Q: What does CCSD(T)//ωB97X-D3(BJ) give for the gas-phase ion-pair formation e⁻ + CMe4 → CH2tBu⁺ (rearranged) + H⁻ + e⁻ (parent molecule: neopentane) (remark: not checked against measurements)?
A: The thermochemical threshold energy at 0 K is 10.23 eV.

Task: estimate the HSE06 on r2SCAN geometries result for an In atom (bonded to 5 O; 2.63 Å from the defect) at interstitial H (charge -1; as a hydroxyl; nearest metals In at 2.6 Å, In at 2.7 Å, Zn at 2.8 Å, Ga at 2.8 Å and Zn at 3.2 Å) in amorphous indium gallium zinc oxide with an atomic ratio of In:Ga:Zn = 2:1:1 (remark: such values missed their lab check, which had only other elements; a learned potential made the glass; it may ionize in a larger cell; metals trap two of the electrons, and in HSE06 such forms are almost never as stable as charge +1; the sign means little, as η is near 1).
Answer: quadrupole coupling C_Q of ¹¹⁵In -183 MHz

Task: estimate the r2SCAN+rVV10 with HSE06 band edges result for Ta on In's site in In3AlAs4 in P-43m (an ordered alloy) (remark: spin-orbit coupling matters here, and is left out; less sure for a partly filled d or f shell).
Answer: transition level above valence band (+2/+1) 0.39 eV, transition level below conduction band (+2/+1) 0.65 eV, transition level above valence band (+1/0) 0.86 eV and transition level below conduction band (+1/0) 0.18 eV

Task: estimate the r2SCAN+rVV10 result for W(CO)6 adsorbed on Si(111)-(1×1)-H with monolayer H termination of the top Si atoms (molecular adsorbate, areal density 0.87 nm⁻²).
Answer: deformation energy of the surface 0.00 eV, deformation energy of the adsorbate 0.00 eV, interaction energy of the deformed adsorbate and surface -0.29 eV and nonlocal dispersion term of the adsorption energy -0.26 eV